Simulation summary

Formula  Symmetry  Method  Mean atomic volume [Å³ per atom]
As₂BIn₃P₂  Cmm2, orthorhombic  PET-OMat-S (machine-learned potential)  23.4